Calculated properties

With PBE, we obtain for Ga<sub>2</sub>AlPAs<sub>2</sub> [I-4m2, #119] (biaxially strained by +1% in the (001) plane) (remark: doubtful) a static permittivity of 14.

Calculations on Na2MnGeS4 [I-42m] (-1.2% biaxial strain in the (110) plane) with MACE-MPA-0 (machine-learned potential) yield a volume of 21 Å³ per atom.